a Nb3Ge2(1 0 0) slab (space group P4/mbm) (t_film = 10.2 Å) was studied in HSE03, where its electron work function equals 4.26 eV.
The (11-20) surface of CaBSi (space group P-6m2) (10.6 Å film) was studied in HISS, where its electron work function equals 3.58 eV.
Within r²SCAN+rVV10, a NiNbAs(0 0 1) slab (space group Pnma) (t_film = 14.4 Å) is found to have an electron work function of 4.09 eV.
The (010) surface of TaSn2 (space group Fddd) (4.9 Å film) was studied in r2SCAN, where its electron work function equals 4.21 eV.
Within TM, a (100) film of SrIrNiSb2 (about 11 Å thick (on the ordered crystal's own axes), with Rh for the outermost Ir) is found to have an electron work function of 3.93 eV.
The (010) surface of LaY5As6 (space group C2/m) (6.2 Å film) was studied in HISS, where its electron work function equals 3.92 eV.
A thin film exposing the (100) face of Al2Ni (thickness ≈ 13 Å, indexed as {111} in the underlying cubic cell) was studied in PBEsol, where its electron work function equals 4.46 eV.
a Zn5AgPt4(1 1 0) slab (space group P4/mmm) (t_film = 8.0 Å) was studied in PBEsol, where its electron work function equals 4.77 eV.